With DFT-r2SCAN, we obtain for EuMgRh (P-62m, #189) a ⟨V_Bader⟩(Eu) of 20.5 Å3, a ⟨V_Bader⟩(Mg) of 7.9 Å3 and a ⟨V_Bader⟩(Rh) of 36.7 Å3.
Calculations on FeRhPt2 (Cmmm) with DFT-r2SCAN yield a ⟨V_Bader⟩(Fe) of 10.0 Å3, a ⟨V_Bader⟩(Rh) of 13.8 Å3 and a ⟨V_Bader⟩(Pt) of 16.7 Å3.
Calculations on RbBiZnSe3 (P21/m, #11) with r²SCAN+rVV10 yield a ⟨V_Bader⟩(Rb) of 28.1 Å3, a ⟨V_Bader⟩(Bi) of 23.5 Å3, a ⟨V_Bader⟩(Zn) of 14.3 Å3 and a ⟨V_Bader⟩(Se) of 36.5 Å3.
Calculations on BaLaCuTe3 (Cmcm, #63) with r²SCAN+rVV10 yield a ⟨V_Bader⟩(Ba) of 28.7 Å3, a ⟨V_Bader⟩(La) of 22.8 Å3, a ⟨V_Bader⟩(Cu) of 17.1 Å3 and a ⟨V_Bader⟩(Te) of 43.3 Å3.
With r²SCAN+rVV10, we obtain for WMoS4 (Amm2, #38) a ⟨V_Bader⟩(W) of 12.7 Å3, a ⟨V_Bader⟩(Mo) of 12.3 Å3 and a ⟨V_Bader⟩(S) of 21.3 Å3.
With DFT-r2SCAN, we obtain for Na9GdSi4S12 (C2) a ⟨V_Bader⟩(Na) of 9.5 Å3, a ⟨V_Bader⟩(Gd) of 17.4 Å3, a ⟨V_Bader⟩(Si) of 8.7 Å3 and a ⟨V_Bader⟩(S) of 35.2 Å3.
With r²SCAN+rVV10, we obtain for Ag2In2SiSe6 (Cc, #9) a ⟨V_Bader⟩(Ag) of 22.4 Å3, a ⟨V_Bader⟩(In) of 20.0 Å3, a ⟨V_Bader⟩(Si) of 7.7 Å3 and a ⟨V_Bader⟩(Se) of 31.6 Å3.
Calculations on Y5ZrRh6 (Immm, #71) with DFT-r2SCAN yield a ⟨V_Bader⟩(Y) of 14.5 Å3, a ⟨V_Bader⟩(Zr) of 13.9 Å3 and a ⟨V_Bader⟩(Rh) of 24.8 Å3.
Calculations on La2Pt3CuSn4 (P-4m2) with DFT-r2SCAN yield a ⟨V_Bader⟩(La) of 23.0 Å3, a ⟨V_Bader⟩(Pt) of 26.2 Å3, a ⟨V_Bader⟩(Cu) of 16.7 Å3 and a ⟨V_Bader⟩(Sn) of 20.9 Å3.
Calculations on Na3LaNp2Se6 (C2/m) with r²SCAN+rVV10 yield a ⟨V_Bader⟩(Na) of 9.7 Å3, a ⟨V_Bader⟩(La) of 21.8 Å3, a ⟨V_Bader⟩(Np) of 22.2 Å3 and a ⟨V_Bader⟩(Se) of 38.3 Å3.
With r²SCAN+U, we obtain for CoCrO4·H2O (C2/c, #15) a ⟨V_Bader⟩(Co) of 9.1 Å3, a ⟨V_Bader⟩(Cr) of 7.1 Å3, a ⟨V_Bader⟩(O) of 15.5 Å3 and a ⟨V_Bader⟩(H) of 1.8 Å3.
With r²SCAN+rVV10, we obtain for C10H14MnO9 (P-1, #2) a ⟨V_Bader⟩(Mn) of 10.0 Å3, a ⟨V_Bader⟩(H) of 4.3 Å3, a ⟨V_Bader⟩(C) of 8.3 Å3 and a ⟨V_Bader⟩(O) of 15.3 Å3.